Simulation summary

non-crystalline In-Zn oxide of metal composition In:Zn = 1:3, O atom (bonded to 1 In and 3 Zn; 3.55 Å from the defect) at an O vacancy with one H 2.5 Å away (charge -1; as H on metal; the missing O was bonded to 1 In and 3 Zn; the metals nearest to the vacant site are Zn at 1.5 Å, Zn at 1.7 Å, In at 2.1 Å, Zn at 2.1 Å and Zn at 3.1 Å)
functional: DFT-r2SCAN
remark: not checked against measurements; a learned potential made the glass; it may ionize in a larger cell; metals trap two of the electrons, and in HSE06 such forms are almost never as stable as charge +1; without the cell's charged background, about 0.2 eV higher per unit of positive charge; with the core hole its sign may differ
O 1s binding energy shift in the initial-state approximation, relative to the O mean in the pristine film: 0.04 eV
initial-state chemical shift of the O 1s XPS binding energy from the same atom's defect-free value: -0.02 eV

non-crystalline In–Ga–Zn oxide with [In]:[Ga]:[Zn] = 3:2:1, O atom (bonded to 2 In and 1 Ga; 3.12 Å from the defect) at an O vacancy holding one H (charge +1; as H on metal; the missing O was bonded to 2 In, 1 Ga and 1 Zn; nearest metals Ga at 1.9 Å, Zn at 2.1 Å, In at 2.3 Å, In at 2.7 Å and In at 3.2 Å)
functional: DFT-r2SCAN
remark: not checked against measurements; a learned potential made the glass; without the cell's charged background, about 0.2 eV higher per unit of positive charge; with the core hole its sign may differ
O 1s binding energy shift in the initial-state approximation, relative to the O mean in the pristine film: 0.39 eV
initial-state chemical shift of the O 1s XPS binding energy from the same atom's defect-free value: 0.03 eV